Simulation summary

| crystal | symmetry | case | functional | remark | phonon frequency f_50 at 50% of the accumulated κph [THz] | phonon mean free path ℓ at which the normalised accumulated κ is 50% [nm] |
|---|---|---|---|---|---|---|
| InP | - | Ge substituting for In, defects of charge +1 at 1×10²⁰ cm⁻³, 300 K, single-mode relaxation time approximation, no scattering by free electrons or holes | r²SCAN + T-matrix and Boltzmann transport | this method missed its lab check on dopants that give free carriers; the defect's scattering is probably a little low | 1.3 | 620 |
| GaAs | - | Bi substituting for Ga, defect charge q = 0, n_def = 1 × 10^20 cm^-3, T = 300 K, RTA solution | HSE06 (partly with r²SCAN force constants) + T-matrix and Boltzmann transport | the same calculation in r2SCAN missed its lab check; from a small supercell, whose images affect the defect strongly | 2.4 | 72 |
| cubic BAs | - | Mo substituting for B, 300 K, defect conc. 1E20/cm3, q = +1, 2 unpaired e⁻, relaxation-time approx., excl. free-carrier scattering | PBEsol (partly with r²SCAN force constants) + T-matrix and Boltzmann transport | the same calculation in r2SCAN missed its lab check on dopants that give free carriers; leaves out scattering by the defect's spin or reorientation; from a small supercell, whose images affect the defect strongly | 3.4 | 140 |
| c-In2O3 | - | vanadium substituting for In, In site with C2 symmetry, charge state +2, free-carrier scattering neglected, defect concentration 1 × 10²⁰ cm⁻³, at 300 K, within the RTA | PBEsol (partly with r²SCAN force constants) + T-matrix and Boltzmann transport | the same calculation in r2SCAN missed its lab check on dopants that give free carriers; the defect's scattering is probably a little low | 1.3 | 140 |
| zinc-blende SiC | - | Pt substituting for C, defects of charge +2 at 1×10²⁰ cm⁻³, 300 K, single-mode relaxation time approximation, no scattering by free electrons or holes | r²SCAN + T-matrix and Boltzmann transport | this method missed its lab check on dopants that give free carriers; the defect's scattering is probably a little low | 5.8 | 150 |
| AlSb | - | C substituting for Sb, defects of charge -1 at 1×10²⁰ cm⁻³, 300 K, single-mode relaxation time approximation, no scattering by free electrons or holes | HSE06 (partly with r²SCAN force constants) + T-matrix and Boltzmann transport | the same calculation in r2SCAN missed its lab check on dopants that give free carriers; the defect's scattering is probably a little low | 1.1 | 620 |
| ZnO | - | As substituting for O, defects of charge -1 at 1×10²⁰ cm⁻³, 300 K, single-mode relaxation time approximation, no scattering by free electrons or holes | HSE06 (partly with r²SCAN force constants) + T-matrix and Boltzmann transport | the same calculation in r2SCAN missed its lab check on dopants that give free carriers; the defect's scattering is probably a little low | 1.8 | 90 |
| Ge | - | H in an interstitial position, defects of charge +1 at 1×10²⁰ cm⁻³, 300 K, single-mode relaxation time approximation, no scattering by free electrons or holes | r²SCAN + T-matrix and Boltzmann transport | this method missed its lab check on dopants that give free carriers; rough, as an atom is too loosely held to be harmonic | 1.4 | 470 |
| alpha-Ga2O3 | R-3c | P substituting for O, defects of charge -1 at 1×10²⁰ cm⁻³, 300 K, single-mode relaxation time approximation, no scattering by free electrons or holes | HSE06 (partly with r²SCAN force constants) + T-matrix and Boltzmann transport | the same calculation in r2SCAN missed its lab check on dopants that give free carriers; the defect's scattering is probably a little low | 2.4 | 47 |
| GaN | - | Pb substituting for Ga, defects of charge +1 at 1×10²⁰ cm⁻³, 300 K, single-mode relaxation time approximation, no scattering by free electrons or holes | r²SCAN + T-matrix and Boltzmann transport | this method missed its lab check on dopants that give free carriers; the defect's scattering is probably a little low | 3.4 | 160 |
| zinc-blende Ge0.5Si0.5 | F-43m | Cr substituting for Si, RTA solution at 300 K, ordered approximant, uncharged defects at 1 x 10^20/cm3, 2 unpaired e⁻ per defect | r²SCAN + T-matrix and Boltzmann transport | this method missed its lab check; leaves out scattering by the defect's spin or reorientation; the real, disordered material conducts heat much less well | 1.5 | 720 |
| α-Al2O3 | - | As substituting for O, defect charge +5, off-center As resembling an interstitial next to a vacancy, scattering by free carriers excluded, 1e20 defects per cm³, at 300 K within the RTA | r²SCAN + T-matrix and Boltzmann transport | this method missed its lab check on dopants that give free carriers; the defect's scattering is probably a little low | 4.2 | 33 |
| C | Fd-3m | substitutional I atom, defects of charge +1 at 1×10²⁰ cm⁻³, 300 K, single-mode relaxation time approximation, no scattering by free electrons or holes | r²SCAN + T-matrix and Boltzmann transport | this method missed its lab check on dopants that give free carriers | 11 | 100 |
| rutile GeO2 | P4_2/mnm | Ga substituting for Ge, defects of charge -1 at 1×10²⁰ cm⁻³, 300 K, single-mode relaxation time approximation, no scattering by free electrons or holes | HSE06 (partly with r²SCAN force constants) + T-matrix and Boltzmann transport | the same calculation in r2SCAN missed its lab check on dopants that give free carriers; the defect's scattering is probably a little low | 3.9 | 73 |
| wurtzite BeO | P63mc | Ga on Be's site, charge +1, no free-carrier scattering, 1e20 defects/cm³, 300 K, relaxation-time approximation | r²SCAN + T-matrix and Boltzmann transport | this method missed its lab check on dopants that give free carriers; the defect's scattering is probably a little low | 11 | 44 |
| Si | - | substitutional Au atom, defects of charge +1 at 1×10²⁰ cm⁻³, 300 K, single-mode relaxation time approximation, no scattering by free electrons or holes | r²SCAN + T-matrix and Boltzmann transport | this method missed its lab check on dopants that give free carriers; rough, as its electronic state depends on the k-points; rough, as an atom is too loosely held to be harmonic; sensitive to a small gap between the defect's levels | 5.1 | 21 |
| MgO | - | Zn substituting for Mg, defect charge q = 0, n_def = 1 × 10^20 cm^-3, T = 300 K, RTA solution | PBEsol (partly with r²SCAN force constants) + T-matrix and Boltzmann transport | the same calculation in r2SCAN missed its lab check | 6.7 | 27 |
| BN | F-43m | Sn substituting for B, defects of charge +1 at 1×10²⁰ cm⁻³, 300 K, single-mode relaxation time approximation, no scattering by free electrons or holes | HSE06 (partly with r²SCAN force constants) + T-matrix and Boltzmann transport | the same calculation in r2SCAN missed its lab check on dopants that give free carriers; the defect's scattering is probably a little low; from a small supercell, whose images affect the defect strongly | 12 | 85 |
| monoclinic HfO2 | - | B substituting for Hf, defect charge -1, off-center B resembling an interstitial next to a vacancy, scattering by free carriers excluded, 1e20 defects per cm³, at 300 K within the RTA | r²SCAN + T-matrix and Boltzmann transport | this method missed its lab check on dopants that give free carriers; the defect's scattering is probably a little low; the host's anharmonic force constants fit less well than usual | 2.1 | 32 |
| GaP | - | N substituting for P, defect charge q = 0, n_def = 1 × 10^20 cm^-3, T = 300 K, RTA solution | PBEsol (partly with r²SCAN force constants) + T-matrix and Boltzmann transport | the same calculation in r2SCAN missed its lab check | 1.8 | 700 |
| AlN | - | Ba substituting for Al, defects of charge -1 at 1×10²⁰ cm⁻³, 300 K, single-mode relaxation time approximation, no scattering by free electrons or holes | HSE06 (partly with r²SCAN force constants) + T-matrix and Boltzmann transport | the same calculation in r2SCAN missed its lab check on dopants that give free carriers; the defect's scattering is probably a little low; from a small supercell, whose images affect the defect strongly | 6.5 | 49 |
| B3 AlP | - | vacant P lattice site, defects of charge +3 at 1×10²⁰ cm⁻³, 300 K, single-mode relaxation time approximation, no scattering by free electrons or holes | r²SCAN + T-matrix and Boltzmann transport | this method missed its lab check on dopants that give free carriers; the defect's scattering is probably a little low; a lower structure may have been missed; this charge state may not be the stable one | 2.0 | 220 |
| zinc-blende AlAs | F-43m | Co on Al's site, charge -1, 3 unpaired electrons, no free-carrier scattering, 1e20 defects/cm³, 300 K, relaxation-time approximation | r²SCAN + T-matrix and Boltzmann transport | this method missed its lab check on dopants that give free carriers; the defect's scattering is probably a little low; leaves out scattering by the defect's spin or reorientation | 2.0 | 280 |